DFT results

Task: estimate the r²SCAN+rVV10 result for PbSn2As2 in R-3m.
Answer: electric field gradient (EFG) Vzz at lead nuclei -2.43 ×10²¹ V/m², Pb-site field-gradient asymmetry parameter 0.00, electric field gradient (EFG) Vzz at tin nuclei -4.97 ×10²¹ V/m², Sn-site field-gradient asymmetry parameter 0.00, electric field gradient (EFG) Vzz at arsenic nuclei -0.16 ×10²¹ V/m² and As-site field-gradient asymmetry parameter 0.00